Simulation summary

[a learned potential] a-(Al2O3)0.299(SiO2)0.571(TiO2)0.13: density = 2.532 g/cm³, number density = 72.990 atoms/nm³, mean coordination of the cations = 4.208
[r²SCAN] Ni50Al29Si9B12 amorphous alloy (remark: a learned potential made the glass): density = 6.028 g/cm³, mean coordination = 11.62, mean bond length = 2.490 Å, formation energy = -0.372 eV/atom